Simulation summary

Formula & Space group & Functional & Remark & Result \\
\hline
Mn2SSe2 & R-3m, rhombohedral & rVV10 & - & elastic modulus C44 13.97 GPa; VRH Poisson's ratio 0.260 \\
AgZnTe2 & I-42d & PET-OMat-S (machine-learned potential) & - & elastic modulus C44 3.47 GPa; VRH Poisson's ratio 0.455 \\
TiIrCo4 & F-43m & r²SCAN & doubtful & elastic modulus C44 100.8 GPa; largest atomic spin magnetic moment 1.888 Bohr magnetons; VRH Poisson's ratio 0.315 \\
Zr4SnPN2 & P-6m2, hexagonal & SevenNet-0 (machine-learned potential) & - & elastic modulus C44 67.91 GPa; VRH Poisson's ratio 0.338; aggregate compressional wave velocity VP 5.745 km s⁻¹; S-wave velocity of the polycrystalline material 2.844 km s⁻¹; Debye temperature from elastic constants 373.4 K \\
CoCu3Al5 & I-4m2, tetragonal & PET-OMat-S (machine-learned potential) & - & elastic modulus C44 13.98 GPa; VRH Poisson's ratio 0.399; aggregate compressional wave velocity VP 5.235 km s⁻¹; S-wave velocity of the polycrystalline material 2.143 km s⁻¹; Debye temperature from elastic constants 290.0 K \\
Hf6AlAs2 & P-62m, hexagonal & PET-OMat-S (machine-learned potential) & - & elastic modulus C44 76.77 GPa; Γ-point frequency of the computational cell's topmost phonon branch 440.9 cm-1; VRH Poisson's ratio 0.291; aggregate compressional wave velocity VP 4.249 km s⁻¹; S-wave velocity of the polycrystalline material 2.307 km s⁻¹; Debye temperature from elastic constants 283.8 K \\
Hf4CoAg & P4/mmm, tetragonal & MACE-MPA-0 (machine-learned potential) & - & elastic modulus C44 61.80 GPa; VRH Poisson's ratio 0.318; aggregate compressional wave velocity VP 3.738 km s⁻¹; S-wave velocity of the polycrystalline material 1.931 km s⁻¹; Debye temperature from elastic constants 240.8 K \\
Mg3ZrCu4 & R-3m & MACE-MPA-0 (machine-learned potential) & - & elastic modulus C44 26.49 GPa; VRH Poisson's ratio 0.308; aggregate compressional wave velocity VP 4.687 km s⁻¹; S-wave velocity of the polycrystalline material 2.469 km s⁻¹; Debye temperature from elastic constants 325.4 K \\
YErNi6Si4 & P6/mmm, hexagonal & PET-OMat-S (machine-learned potential) & not the ground state & elastic modulus C44 81.51 GPa; Γ-point frequency of the computational cell's topmost phonon branch 431.6 cm-1; YNi3Si2–ErNi3Si2 mixing energy (P6/mmm endmembers as reference) 0.171 meV per atom; VRH Poisson's ratio 0.286; aggregate compressional wave velocity VP 5.926 km s⁻¹; S-wave velocity of the polycrystalline material 3.244 km s⁻¹ \\
BeGeSb2 & I-42d, tetragonal & GGA-PBEsol & - & elastic modulus C44 45.00 GPa; VRH Poisson's ratio 0.236; aggregate compressional wave velocity VP 4.442 km s⁻¹; S-wave velocity of the polycrystalline material 2.611 km s⁻¹; Debye temperature from elastic constants 295.0 K \\
VRuGa & I4mm & PET-OMat-S (machine-learned potential) & - & elastic modulus C44 98.85 GPa; VRH Poisson's ratio 0.311; aggregate compressional wave velocity VP 5.767 km s⁻¹; S-wave velocity of the polycrystalline material 3.019 km s⁻¹; Debye temperature from elastic constants 418.8 K \\
BaRuIrGe2 & I-4m2 & PET-OMat-S (machine-learned potential) & - & elastic modulus C44 46.68 GPa; VRH Poisson's ratio 0.188; aggregate compressional wave velocity VP 3.742 km s⁻¹; S-wave velocity of the polycrystalline material 2.319 km s⁻¹; Debye temperature from elastic constants 273.0 K \\
Zr3CoNi2Al3 & P-62m, hexagonal & SevenNet-0 (machine-learned potential) & - & elastic modulus C44 22.28 GPa; VRH Poisson's ratio 0.449; aggregate compressional wave velocity VP 4.693 km s⁻¹; S-wave velocity of the polycrystalline material 1.433 km s⁻¹; Debye temperature from elastic constants 193.0 K \\
MgHfAs2 & R3m & PET-OMAD-S (machine-learned potential) & - & elastic modulus C44 7.13 GPa; VRH Poisson's ratio 0.397; aggregate compressional wave velocity VP 3.817 km s⁻¹; S-wave velocity of the polycrystalline material 1.575 km s⁻¹; Debye temperature from elastic constants 193.8 K \\
IrPt2AgO6 & R3, rhombohedral & GGA-PBEsol & - & elastic modulus C44 12.72 GPa; VRH Poisson's ratio 0.441; aggregate compressional wave velocity VP 4.208 km s⁻¹; S-wave velocity of the polycrystalline material 1.367 km s⁻¹; Debye temperature from elastic constants 204.3 K \\
ZrAg2In & Fm-3m & GGA-PBEsol & - & elastic modulus C44 69.32 GPa; VRH Poisson's ratio 0.382 \\
scheelite-type BaWO4 & I41/a & GGA-PBEsol & - & elastic modulus C44 26.74 GPa; VRH Poisson's ratio 0.325; aggregate compressional wave velocity VP 3.863 km s⁻¹; S-wave velocity of the polycrystalline material 1.969 km s⁻¹; Debye temperature from elastic constants 258.2 K \\
Ti2CoPd & P4/mmm & EAM (force field) & - & elastic modulus C44 79.67 GPa; VRH Poisson's ratio 0.377; aggregate compressional wave velocity VP 5.114 km s⁻¹; S-wave velocity of the polycrystalline material 2.272 km s⁻¹; Debye temperature from elastic constants 306.9 K \\
Mn2Fe2Co3 & I4/mmm, tetragonal & MEAM (force field) & - & elastic modulus C44 117.6 GPa; VRH Poisson's ratio 0.327; aggregate compressional wave velocity VP 5.766 km s⁻¹; S-wave velocity of the polycrystalline material 2.924 km s⁻¹; Debye temperature from elastic constants 430.5 K \\
Pt2Pd7 & P-31m & MACE-MPA-0 (machine-learned potential) & - & elastic modulus C44 44.64 GPa; VRH Poisson's ratio 0.358; aggregate compressional wave velocity VP 4.215 km s⁻¹; S-wave velocity of the polycrystalline material 1.984 km s⁻¹; Debye temperature from elastic constants 266.8 K \\
AgInSn & F-43m, cubic & GGA-PBEsol & - & elastic modulus C44 14.66 GPa; VRH Poisson's ratio 0.400; aggregate compressional wave velocity VP 3.246 km s⁻¹; S-wave velocity of the polycrystalline material 1.327 km s⁻¹; Debye temperature from elastic constants 154.9 K \\
Sr4CaCdP2Bi2 & P4/mmm, tetragonal & GGA-PBEsol & - & elastic modulus C44 13.88 GPa; Γ-point frequency of the computational cell's topmost phonon branch 382.8 cm-1; VRH Poisson's ratio 0.247; aggregate compressional wave velocity VP 3.693 km s⁻¹; S-wave velocity of the polycrystalline material 2.140 km s⁻¹; Debye temperature from elastic constants 219.5 K \\
RhTeS2 & R-3m & GGA-PBEsol & - & elastic modulus C44 0.21 GPa \\
LaYMg5Cd & P4/mmm & SevenNet-0 (machine-learned potential) & - & elastic modulus C44 18.10 GPa; Γ-point frequency of the computational cell's topmost phonon branch 217.1 cm-1; LaYCd6–LaYMg6 mixing energy (P4/mmm endmembers as reference) -10.50 meV per atom; VRH Poisson's ratio 0.361; aggregate compressional wave velocity VP 3.896 km s⁻¹; S-wave velocity of the polycrystalline material 1.814 km s⁻¹ \\